crystal & symmetry & case & method & remark & result \\
\hline
LiScPb$_2$O$_6$ & R3, No. 146 & In dopant on a Pb site (site 1 of 2), with 7.14% indium & PBE0 & - & total spin magnetic moment of the cell 1 Bohr magnetons; max. atomic spin moment m$_s$ 0.235 Bohr magnetons \\
Ca$_4$BiTe$_2$I & I4/mmm, No. 139 & Sn dopant on a Bi site, 1-in-4 replacement & DD-RSH-CAM & - & total spin magnetic moment of the cell 1 Bohr magnetons; max. atomic spin moment m$_s$ 0.294 Bohr magnetons \\
Cu$_3$N & Pm$\bar{3}$m, No. 221 & Cr dopant on a Cu site, with 8.33% chromium & GGA-PBEsol & doubtful: the moment doesn't fit the electron count, so bands are partly filled on this k-mesh & total spin magnetic moment of the cell 4.3 Bohr magnetons; max. atomic spin moment m$_s$ 2.843 Bohr magnetons \\
K2P2O5F2 & C2/c & Si substituting for P, 1 in 8 & GGA-PBEsol & - & total spin magnetic moment of the cell 1 Bohr magnetons; max. atomic spin moment m$_s$ 0.388 Bohr magnetons \\
A-type Y$_2$O$_3$ & P$\bar{3}$m1, No. 164 & Gd dopant on an Y site, 1-in-18 replacement & GGA-PBEsol & - & total spin magnetic moment of the cell 7 Bohr magnetons; max. atomic spin moment m$_s$ 6.828 Bohr magnetons \\
V$_3$GaO$_8$ & Cm, No. 8 & Ti dopant on a vanadium site (site 1 of 3), with 11.1% titanium & HSE & - & total spin magnetic moment of the cell 5 Bohr magnetons; max. atomic spin moment m$_s$ 1.043 Bohr magnetons \\
K$_2$NaTiOF$_5$ & I4mm, No. 107 & neutral missing K atom, supercell of 30 atoms & GGA-PBEsol & - & total spin magnetic moment of the cell 1 Bohr magnetons; max. atomic spin moment m$_s$ 0.382 Bohr magnetons \\
Ca2LaRuO6 & R-3 & Ir dopant on a Ru site (Ir_Ru), substituted fraction x = 1/4 & DFT-LDA & doubtful: the moment doesn't fit the electron count, so bands are partly filled on this k-mesh & total spin magnetic moment of the cell 6.356 Bohr magnetons; max. atomic spin moment m$_s$ 1.773 Bohr magnetons \\
MgCd7O8 & P3m1 & Au substituting for Cd (site 2 of 3), 1 in 21 & r²SCAN & - & total spin magnetic moment of the cell 1 Bohr magnetons; max. atomic spin moment m$_s$ 0.330 Bohr magnetons \\
YGaF$_6$ & Fm$\bar{3}$m, No. 225 & neutral missing Ga atom, supercell of 32 atoms & mTASK & - & total spin magnetic moment of the cell 3 Bohr magnetons; max. atomic spin moment m$_s$ 0.453 Bohr magnetons \\
UAsSb & P4/nmm, No. 129 & neutral antisite Sb on the As sublattice, supercell of 24 atoms & GGA-PBEsol & doubtful & total spin magnetic moment of the cell 0.081 Bohr magnetons \\
MnCuGa & P6$_3$/mmc, No. 194 & - & HSEsol & - & total spin magnetic moment of the cell 45.34 Bohr magnetons; max. atomic spin moment m$_s$ 3.972 Bohr magnetons \\
VCoSi & P$\bar{6}$2m, No. 189 & neutral antisite vanadium on the Co sublattice, supercell of 27 atoms & GGA-PBEsol & doubtful & total spin magnetic moment of the cell 0.001 Bohr magnetons \\
TaIrCo$_4$ & F$\bar{4}$3m, No. 216 & Fe dopant on a Co site, 1-in-16 replacement & HSE & - & total spin magnetic moment of the cell 32.64 Bohr magnetons; max. atomic spin moment m$_s$ 3.229 Bohr magnetons \\
InCuHfSe$_3$ & Cmcm, No. 63 & neutral antisite Cu on the Hf sublattice, supercell of 36 atoms & DD-PBE0 & doubtful & total spin magnetic moment of the cell 0.500 Bohr magnetons; max. atomic spin moment m$_s$ 0.076 Bohr magnetons \\
SnSb$_2$Te$_4$ & R$\bar{3}$m, No. 166 & Mn dopant on a Sb site, 1-in-8 replacement & r²SCAN & doubtful: the moment doesn't fit the electron count, so bands are partly filled on this k-mesh & total spin magnetic moment of the cell 4.667 Bohr magnetons; max. atomic spin moment m$_s$ 4.514 Bohr magnetons \\
Mg$_3$Nb$_6$O$_{11}$ & P$\bar{3}$m1, No. 164 & Gd dopant on a Nb site, 1-in-12 replacement & GGA-PBEsol & doubtful & total spin magnetic moment of the cell 5.25 Bohr magnetons; max. atomic spin moment m$_s$ 6.604 Bohr magnetons \\
HgAl$_2$SeTe$_3$ & P1, No. 1 & neutral missing Al atom (site 1 of 2), supercell of 35 atoms & HLE16 & - & total spin magnetic moment of the cell 0.995 Bohr magnetons; max. atomic spin moment m$_s$ 0.414 Bohr magnetons \\
BaO$_6$Br$_2$ & C2/c, No. 15 & neutral missing Br atom, supercell of 36 atoms & mBEEF & - & total spin magnetic moment of the cell 1 Bohr magnetons; max. atomic spin moment m$_s$ 0.378 Bohr magnetons \\
YBiO$_2$F$_2$ & P$\bar{4}$m2, No. 115 & neutral missing Y atom, supercell of 24 atoms & GGA-PBEsol & - & total spin magnetic moment of the cell 1 Bohr magnetons; max. atomic spin moment m$_s$ 0.142 Bohr magnetons \\
AlPSiS & - & neutral antisite Si on the Al sublattice in a sheet, supercell of 48 atoms & WC & doubtful & total spin magnetic moment of the cell 0.453 Bohr magnetons; max. atomic spin moment m$_s$ 0.040 Bohr magnetons \\
Cu$_4$MnSi$_2$S$_7$ & P1, No. 1 & neutral missing S atom (site 2 of 4), supercell of 28 atoms & WC & - & total spin magnetic moment of the cell 9.999 Bohr magnetons; max. atomic spin moment m$_s$ 4.171 Bohr magnetons \\
PbZnSeTe & - & In dopant on a Pb site in a sheet, 1-in-9 replacement & r²SCAN & - & total spin magnetic moment of the cell 1 Bohr magnetons; max. atomic spin moment m$_s$ 0.127 Bohr magnetons \\
K$_3$WO$_3$F$_3$ & R3, No. 146 & N dopant on an O site, 1-in-9 replacement & r²SCAN & - & total spin magnetic moment of the cell 1 Bohr magnetons; max. atomic spin moment m$_s$ 0.612 Bohr magnetons \\
Ba2LaTaO6 & R-3 & Ca substituting for Ta, 1 in 4 & PBEsol+SOC & doubtful: the moment doesn't fit the electron count, so bands are partly filled on this k-mesh & total spin magnetic moment of the cell 2.872 Bohr magnetons; max. atomic spin moment m$_s$ 0.327 Bohr magnetons; maximum absolute local orbital moment 0.012 Bohr magnetons \\
CdCN$_2$ & R$\bar{3}$m, No. 166 & vanadium dopant on a Cd site, with 25% vanadium & GGA-PBEsol & - & total spin magnetic moment of the cell 2.938 Bohr magnetons; max. atomic spin moment m$_s$ 2.193 Bohr magnetons \\
Cu$_3$VS$_2$Te$_2$ & Cmm2, No. 35 & Zn dopant on a Cu site (site 2 of 2), 1-in-12 replacement & r²SCAN & - & total spin magnetic moment of the cell 1 Bohr magnetons; max. atomic spin moment m$_s$ 0.677 Bohr magnetons \\
CdO & P3m1 & Al substituting for Cd (site 2 of 6), 1 in 24 & GGA-PBEsol & doubtful & total spin magnetic moment of the cell 0.378 Bohr magnetons; max. atomic spin moment m$_s$ 0.009 Bohr magnetons \\
Cs$_2$MnSe$_2$ & Ibam, No. 72 & neutral F interstitial defect, supercell of 30 atoms & DFT-LDA & not the ground state & total spin magnetic moment of the cell 29 Bohr magnetons; max. atomic spin moment m$_s$ 4.651 Bohr magnetons \\
Sr$_2$SnO$_4$ & Cmce, No. 64 & Cd dopant on a Sn site, 1-in-4 replacement & r2SCAN+rVV10 & - & total spin magnetic moment of the cell 2 Bohr magnetons; max. atomic spin moment m$_s$ 0.314 Bohr magnetons \\
VAl$_4$O$_7$ & Cmcm, No. 63 & neutral missing Al atom (site 2 of 2), supercell of 48 atoms & GGA-PBEsol & - & total spin magnetic moment of the cell 9 Bohr magnetons; max. atomic spin moment m$_s$ 2.180 Bohr magnetons \\
GaAlS2Se & Cm & Pb substituting for Al, 1 in 6 & GGA-PBEsol & doubtful & total spin magnetic moment of the cell 0.213 Bohr magnetons; max. atomic spin moment m$_s$ 0.044 Bohr magnetons \\